First-principles data

When Sr/Ti co-substituted wurtzite AlN with cation-site fractions of 8.33% Sr and 8.33% Ti (no applied stress, one SQS realization with cell contents Al40Sr4Ti4N48) is calculated with r²SCAN (remark: the same calculation in r2SCAN+rVV10 missed its lab check), the thickness-extensional coupling factor squared, k_t² is 6.0 %.
When Mg/V co-substituted wurtzite AlN with cation-site fractions of 16.7% Mg and 8.33% V (no applied stress, one SQS realization with cell contents Al36Mg8V4N48) is calculated with LDA (remark: the same calculation in r2SCAN+rVV10 missed its lab check), the thickness-extensional coupling factor squared, k_t² is 9.9 %.
When wurtzite Ga0.75Sc0.25N doped with 2.08% La on the cation sites (no applied stress, one SQS realization with cell contents Ga35Sc12LaN48) is calculated with r²SCAN (remark: not checked against measurements), the thickness-extensional coupling factor squared, k_t² is 6.8 %.
We ran PBEsol on Zn/Zr co-substituted wurtzite GaN with cation-site fractions of 16.7% Zn and 16.7% Zr ((0001) film, in-plane biaxial strain +2%, a single quasi-random Ga32Zn8Zr8N48 configuration) (remark: not checked against measurements) and found that its thickness-extensional coupling factor squared, k_t² is 13.5 %.
We ran r²SCAN on wurtzite AlN with P on 2.08% of the anion sites (stress-free, Al48PN47 cell) (remark: the same calculation in r2SCAN+rVV10 missed its lab check) and found that its thickness-extensional coupling factor squared, k_t² is 6.4 %.
When wurtzite GaN doped with 41.7% Sc on the cation sites ((0001) film, in-plane biaxial strain +2%, a single quasi-random Ga28Sc20N48 configuration) is calculated with LDA (remark: not checked against measurements), the thickness-extensional coupling factor squared, k_t² is 31.0 %.
When wurtzite GaN with Dy on 25% of the cation sites (stress-free, one quasi-random Ga36Dy12N48 cell) is calculated with PBEsol (remark: not checked against measurements), the thickness-extensional coupling factor squared, k_t² is 7.3 %.
We ran PBEsol on Ga/Lu co-substituted wurtzite AlN with cation-site fractions of 8.33% Ga and 8.33% Lu (no applied stress, one SQS realization with cell contents Al40Ga4Lu4N48) (remark: the same calculation in r2SCAN+rVV10 missed its lab check) and found that its thickness-extensional coupling factor squared, k_t² is 8.1 %.
When Ca/Zr co-substituted wurtzite AlN with cation-site fractions of 16.7% Ca and 16.7% Zr ((0001) film, in-plane biaxial strain +3%, a single quasi-random Al32Ca8Zr8N48 configuration) is calculated with PBEsol (remark: the same calculation in r2SCAN+rVV10 missed its lab check), the thickness-extensional coupling factor squared, k_t² is 27.7 %.
When wurtzite AlN with Hf on 8.33% of the cation sites and C on 8.33% of the anion sites (stress-free, one quasi-random Al44Hf4C4N44 cell) is calculated with PBEsol (remark: the same calculation in r2SCAN+rVV10 missed its lab check), the thickness-extensional coupling factor squared, k_t² is 11.4 %.
We ran r²SCAN on Mg/Hf co-substituted wurtzite GaN with cation-site fractions of 16.7% Mg and 16.7% Hf (no applied stress, one SQS realization with cell contents Ga32Mg8Hf8N48) (remark: not checked against measurements) and found that its thickness-extensional coupling factor squared, k_t² is 7.9 %.
We ran LDA on wurtzite AlN doped with 33.3% In on the cation sites (no applied stress, one SQS realization with cell contents Al32In16N48) (remark: the same calculation in r2SCAN+rVV10 missed its lab check) and found that its thickness-extensional coupling factor squared, k_t² is 5.5 %.
When wurtzite Ga0.75Sc0.25N doped with 16.7% Lu on the cation sites (no applied stress, one SQS realization with cell contents Ga28Sc12Lu8N48) is calculated with HSE06 (remark: not checked against measurements), the thickness-extensional coupling factor squared, k_t² is 16.8 %.
We ran r²SCAN on wz-AlN alloyed with As at an anion fraction of 8.33% (supercell of Al48N44As4, σ_ij = 0 for all components) (remark: the same calculation in r2SCAN+rVV10 missed its lab check) and found that its thickness-extensional coupling factor squared, k_t² is 5.0 %.
We ran r²SCAN+rVV10 on Mg/Si co-substituted wurtzite AlN with cation-site fractions of 25% Mg and 25% Si (no applied stress, one SQS realization with cell contents Al24Mg12Si12N48) (remark: this method missed its lab check) and found that its thickness-extensional coupling factor squared, k_t² is 7.2 %.
When wurtzite AlN with Sc on 33.3% of the cation sites, with the dopants filling whole columns along c (stress-free, Al32Sc16N48 cell) is calculated with PBEsol (remark: the same calculation in r2SCAN+rVV10 missed its lab check), the thickness-extensional coupling factor squared, k_t² is 20.9 %.